Computed values

formula & space group & functional & remark & formation energy [eV per atom] \\
\hline
BaScCuSe$_{3}$ & P2$_{1}$/m, monoclinic & PET-MAD-S 1.6 (machine-learned potential) & - & -1.73 \\
CoAg2Cu & P3m1 & DFT-LDA & doubtful: it includes the strain energy of another functional's geometry & 0.24 \\
VSe$_{5}$ & Cmcm, orthorhombic & r²SCAN+rVV10 & doubtful: it includes the strain energy of another functional's geometry & -0.42 \\
SnWMoSe$_{3}$S$_{3}$ & Cm, monoclinic & r²SCAN+rVV10 & doubtful: it includes the strain energy of another functional's geometry & -0.52 \\